Formula & Space group & System & Functional & Energy relative to the unstrained cell [meV/atom] & Mean in-plane stress, positive in tension [GPa] \\
\hline
orthorhombic ordered Ta0.5Nb0.5As & Imm2 & biaxially strained by -0.5% in the (001) plane & PET-OMat-S (machine-learned potential) & 0.863 & -1.564 \\